First-principles data

NbNiAs2 (space group Pnma) (r2SCAN structure, axes b < a < c) was studied in GGA-PBEsol, where its ρλ along the a axis at constant λ equals 22.7 ×10⁻¹⁶ Ω m², its resistivity–mean free path product for transport along b, constant-λ approximation equals 20.8 ×10⁻¹⁶ Ω m², its ρ₀λ product along c (constant mean free path approximation) equals 30.0 ×10⁻¹⁶ Ω m² and its ρ·λ (constant-MFP model, with ρ taken as 3/Tr σ) equals 23.9 ×10⁻¹⁶ Ω m².

Within LAK, Au2Nb3 (space group I4/mmm) (r2SCAN-relaxed structure) is found to have a ρλ along the a axis at constant λ of 11.0 ×10⁻¹⁶ Ω m², a ρ₀λ product along c (constant mean free path approximation) of 17.1 ×10⁻¹⁶ Ω m² and a ρ·λ (constant-MFP model, with ρ taken as 3/Tr σ) of 12.4 ×10⁻¹⁶ Ω m².

In2IrLi (space group Fm-3m) (r2SCAN-relaxed structure) was studied in r²SCAN+SOC, where its ρ₀λ figure of merit in the constant-mean-free-path approximation equals 10.2 ×10⁻¹⁶ Ω m².

Within GGA-PBEsol, Ta3Sn (space group Pm-3n) (r2SCAN structure) is found to have a ρ₀λ figure of merit in the constant-mean-free-path approximation of 10.4 ×10⁻¹⁶ Ω m².

Within LAK, thiospinel Ir2CuS4 (space group Fd-3m) (r2SCAN-relaxed structure) is found to have a ρ₀λ figure of merit in the constant-mean-free-path approximation of 24.3 ×10⁻¹⁶ Ω m².

Within r2SCAN meta-GGA, Bi2Ni3Se2 (space group C2/m) (r²SCAN geometry, cell setting with c < b < a) is found to have a ρ·λ (constant-MFP model, with ρ taken as 3/Tr σ) of 22.6 ×10⁻¹⁶ Ω m².

NiAsSe (space group P213) (r2SCAN structure) was studied in r²SCAN+SOC, where its ρ₀λ figure of merit in the constant-mean-free-path approximation equals 16.4 ×10⁻¹⁶ Ω m².

Within r²SCAN+SOC, β-Ni3Sb (space group Fm-3m) (r2SCAN structure) (remark: the lattice has imaginary phonons at 295 K in one or more functionals) is found to have a ρ₀λ figure of merit in the constant-mean-free-path approximation of 6.80 ×10⁻¹⁶ Ω m².

Cu2LaGe2 (space group I4/mmm) (r2SCAN-relaxed structure) was studied in r²SCAN+SOC, where its ρλ along the a axis at constant λ equals 17.1 ×10⁻¹⁶ Ω m², its ρ₀λ product along c (constant mean free path approximation) equals 13.3 ×10⁻¹⁶ Ω m² and its ρ·λ (constant-MFP model, with ρ taken as 3/Tr σ) equals 15.6 ×10⁻¹⁶ Ω m².

Within r²SCAN+SOC, CuZr2Ge4 (space group Cmcm) (geometry optimized at the r²SCAN level, axis convention c < a < b) is found to have a ρλ along the a axis at constant λ of 17.5 ×10⁻¹⁶ Ω m², a resistivity–mean free path product for transport along b, constant-λ approximation of 49.0 ×10⁻¹⁶ Ω m², a ρ₀λ product along c (constant mean free path approximation) of 19.7 ×10⁻¹⁶ Ω m² and a ρ·λ (constant-MFP model, with ρ taken as 3/Tr σ) of 23.4 ×10⁻¹⁶ Ω m².

Hf2Ni (space group I4/mcm) (r2SCAN structure) was studied in GGA-PBEsol, where its ρλ along the a axis at constant λ equals 23.8 ×10⁻¹⁶ Ω m², its ρ₀λ product along c (constant mean free path approximation) equals 19.1 ×10⁻¹⁶ Ω m² and its ρ·λ (constant-MFP model, with ρ taken as 3/Tr σ) equals 22.0 ×10⁻¹⁶ Ω m².

Within GGA-PBEsol, NiZr3O (space group Cmcm) (r2SCAN-relaxed structure, a < c < b) is found to have a ρλ along the a axis at constant λ of 12.2 ×10⁻¹⁶ Ω m², a resistivity–mean free path product for transport along b, constant-λ approximation of 20.0 ×10⁻¹⁶ Ω m², a ρ₀λ product along c (constant mean free path approximation) of 17.3 ×10⁻¹⁶ Ω m² and a ρ·λ (constant-MFP model, with ρ taken as 3/Tr σ) of 15.8 ×10⁻¹⁶ Ω m².

Within HSE06 hybrid DFT, LiRh3 (space group Imm2) (r2SCAN structure, axes a < c < b) is found to have a ρλ along the a axis at constant λ of 4.64 ×10⁻¹⁶ Ω m², a resistivity–mean free path product for transport along b, constant-λ approximation of 11.7 ×10⁻¹⁶ Ω m², a ρ₀λ product along c (constant mean free path approximation) of 6.59 ×10⁻¹⁶ Ω m² and a ρ·λ (constant-MFP model, with ρ taken as 3/Tr σ) of 6.63 ×10⁻¹⁶ Ω m².

half-Heusler SnInLi (r2SCAN-relaxed structure) was studied in LAK (remark: its Fermi surface is small, so slight doping could change this greatly), where its ρ₀λ figure of merit in the constant-mean-free-path approximation equals 610 ×10⁻¹⁶ Ω m².

Within TASK, MoPt (space group Pmma) (remark: not checked against measurements) is found to have a ρλ along the a axis at constant λ of 8.59 ×10⁻¹⁶ Ω m², a resistivity–mean free path product for transport along b, constant-λ approximation of 7.34 ×10⁻¹⁶ Ω m², a ρ₀λ product along c (constant mean free path approximation) of 18.4 ×10⁻¹⁶ Ω m² and a ρλ averaged over directions at constant λ of 9.78 ×10⁻¹⁶ Ω m².

Within r2SCAN meta-GGA, B19 RhMo (after r2SCAN structural relaxation, unit cell with b < a < c) (remark: the lattice has imaginary phonons at 295 K in one or more functionals) is found to have a ρλ along the a axis at constant λ of 6.66 ×10⁻¹⁶ Ω m², a resistivity–mean free path product for transport along b, constant-λ approximation of 5.27 ×10⁻¹⁶ Ω m², a ρ₀λ product along c (constant mean free path approximation) of 7.48 ×10⁻¹⁶ Ω m² and a ρ·λ (constant-MFP model, with ρ taken as 3/Tr σ) of 6.33 ×10⁻¹⁶ Ω m².

Within GGA-PBEsol, AlB2-type Ga2Ba (r2SCAN-relaxed structure) is found to have a ρλ along the a axis at constant λ of 20.2 ×10⁻¹⁶ Ω m², a ρ₀λ product along c (constant mean free path approximation) of 47.7 ×10⁻¹⁶ Ω m² and a ρ·λ (constant-MFP model, with ρ taken as 3/Tr σ) of 25.0 ×10⁻¹⁶ Ω m².

CoYC2 (space group Amm2) (r2SCAN-optimized geometry with lattice parameters a < b < c) was studied in r²SCAN+SOC, where its ρλ along the a axis at constant λ equals 21.6 ×10⁻¹⁶ Ω m², its resistivity–mean free path product for transport along b, constant-λ approximation equals 32.9 ×10⁻¹⁶ Ω m², its ρ₀λ product along c (constant mean free path approximation) equals 33.9 ×10⁻¹⁶ Ω m² and its ρ·λ (constant-MFP model, with ρ taken as 3/Tr σ) equals 28.2 ×10⁻¹⁶ Ω m².

Within GGA-PBEsol, Li3Au (space group Fm-3m) (r2SCAN structure) (remark: the lattice has imaginary phonons at 295 K in one or more functionals) is found to have a ρ₀λ figure of merit in the constant-mean-free-path approximation of 12.3 ×10⁻¹⁶ Ω m².

CaZn2Al2 (space group I4/mmm) (r2SCAN structure) was studied in r2SCAN meta-GGA, where its ρλ along the a axis at constant λ equals 11.3 ×10⁻¹⁶ Ω m², its ρ₀λ product along c (constant mean free path approximation) equals 12.6 ×10⁻¹⁶ Ω m² and its ρ·λ (constant-MFP model, with ρ taken as 3/Tr σ) equals 11.7 ×10⁻¹⁶ Ω m².

Within GGA-PBEsol, Ga4YLi (space group P-6m2) (r2SCAN-relaxed structure) is found to have a ρλ along the a axis at constant λ of 62.7 ×10⁻¹⁶ Ω m², a ρ₀λ product along c (constant mean free path approximation) of 95.8 ×10⁻¹⁶ Ω m² and a ρ·λ (constant-MFP model, with ρ taken as 3/Tr σ) of 70.9 ×10⁻¹⁶ Ω m².

Ga3Pd5 (space group Pbam) (geometry optimized at the r²SCAN level, axis convention c < a < b) was studied in r²SCAN+SOC, where its ρλ along the a axis at constant λ equals 19.4 ×10⁻¹⁶ Ω m², its resistivity–mean free path product for transport along b, constant-λ approximation equals 20.5 ×10⁻¹⁶ Ω m², its ρ₀λ product along c (constant mean free path approximation) equals 14.8 ×10⁻¹⁶ Ω m² and its ρ·λ (constant-MFP model, with ρ taken as 3/Tr σ) equals 17.9 ×10⁻¹⁶ Ω m².

Within LAK, rock-salt ZrN (space group Fm-3m) (remark: not checked against measurements) is found to have a ρ₀λ figure of merit in the constant-mean-free-path approximation of 6.69 ×10⁻¹⁶ Ω m².

Within GGA-PBEsol, A15 HgZr3 (r2SCAN-relaxed structure) is found to have a ρ₀λ figure of merit in the constant-mean-free-path approximation of 15.9 ×10⁻¹⁶ Ω m².

Within HSE06 hybrid DFT, Cu4Hf3Si4 (space group Immm) (r2SCAN-optimized geometry with lattice parameters a < b < c) is found to have a ρλ along the a axis at constant λ of 23.3 ×10⁻¹⁶ Ω m², a resistivity–mean free path product for transport along b, constant-λ approximation of 14.4 ×10⁻¹⁶ Ω m², a ρ₀λ product along c (constant mean free path approximation) of 19.6 ×10⁻¹⁶ Ω m² and a ρ·λ (constant-MFP model, with ρ taken as 3/Tr σ) of 18.3 ×10⁻¹⁶ Ω m².

Within HSE06 hybrid DFT, Cu4LaP3 (space group P4/nmm) (r2SCAN-relaxed structure) is found to have a ρλ along the a axis at constant λ of 35.6 ×10⁻¹⁶ Ω m², a ρ₀λ product along c (constant mean free path approximation) of 45.4 ×10⁻¹⁶ Ω m² and a ρ·λ (constant-MFP model, with ρ taken as 3/Tr σ) of 38.3 ×10⁻¹⁶ Ω m².

Within r2SCAN meta-GGA, divanadium phosphide (V2P) (space group Pnma) (after r2SCAN structural relaxation, unit cell with b < a < c) is found to have a ρλ along the a axis at constant λ of 10.4 ×10⁻¹⁶ Ω m², a resistivity–mean free path product for transport along b, constant-λ approximation of 13.3 ×10⁻¹⁶ Ω m², a ρ₀λ product along c (constant mean free path approximation) of 13.7 ×10⁻¹⁶ Ω m² and a ρ·λ (constant-MFP model, with ρ taken as 3/Tr σ) of 12.3 ×10⁻¹⁶ Ω m².

Within HSE06 hybrid DFT, B2 LuMg (space group Pm-3m) (r2SCAN structure) is found to have a ρ₀λ figure of merit in the constant-mean-free-path approximation of 11.5 ×10⁻¹⁶ Ω m².

TiP-type ZrAs (space group P63/mmc) (r2SCAN structure) was studied in HSE06 hybrid DFT, where its ρλ along the a axis at constant λ equals 24.9 ×10⁻¹⁶ Ω m², its ρ₀λ product along c (constant mean free path approximation) equals 39.3 ×10⁻¹⁶ Ω m² and its ρ·λ (constant-MFP model, with ρ taken as 3/Tr σ) equals 28.4 ×10⁻¹⁶ Ω m².

Ni2B (space group I4/mcm) (r2SCAN structure) was studied in LAK, where its ρλ along the a axis at constant λ equals 9.29 ×10⁻¹⁶ Ω m², its ρ₀λ product along c (constant mean free path approximation) equals 5.84 ×10⁻¹⁶ Ω m² and its ρ·λ (constant-MFP model, with ρ taken as 3/Tr σ) equals 7.76 ×10⁻¹⁶ Ω m².

Within LAK, Al2BaSi2 (space group I4/mmm) (r2SCAN-relaxed structure) is found to have a ρλ along the a axis at constant λ of 42.8 ×10⁻¹⁶ Ω m², a ρ₀λ product along c (constant mean free path approximation) of 50.0 ×10⁻¹⁶ Ω m² and a ρ·λ (constant-MFP model, with ρ taken as 3/Tr σ) of 45.0 ×10⁻¹⁶ Ω m².

RhPb (space group P6/mmm) (r2SCAN structure) was studied in HSE06 hybrid DFT, where its ρλ along the a axis at constant λ equals 53.0 ×10⁻¹⁶ Ω m², its ρ₀λ product along c (constant mean free path approximation) equals 6.74 ×10⁻¹⁶ Ω m² and its ρ·λ (constant-MFP model, with ρ taken as 3/Tr σ) equals 16.1 ×10⁻¹⁶ Ω m².